{"formula": "monoclinic PbZnAlF₇", "sg": "C2/c, #15", "case": "ion: Mn2+", "xc": "r2SCAN+U, scaled to measurement", "Mn²⁺ emission energy (r2SCAN+U) [eV]": 2.29}
{"formula": "cubic MgBeAlF₇", "sg": "P2₁3, #198", "xc": "r2SCAN+U, scaled to measurement", "Mn²⁺ emission energy (r2SCAN+U) [eV]": 2.51}